First-principles data

| crystal | symmetry | theory | remark | energy of mixing ΔE_mix (reference states: YAl3 and YIn3, both in space group Pm-3m) [meV atom⁻¹] |
|---|---|---|---|---|
| Y2Al5In | I4/mmm, tetragonal | DFT-PBEsol | doubtful: it includes the strain energy of another functional's geometry | 26.00 |
| Y2AlIn5 | I4/mmm, tetragonal | optB88-vdW | doubtful: it includes the strain energy of another functional's geometry | 27.54 |